First-principles data

Within PBE+U, skutterudite EuOs4P12 is found to have a lattice constant a of 8.134 Å. As measured, it has a = 8.079 Å (filled skutterudite).
Ga3PAs2 (Cm) (50% unlike-species pairs, Cm ordering) was studied in GFN1-xTB (tight binding), where its energy relative to the Cm order with 44% unlike pairs equals -1.317 meV/atom.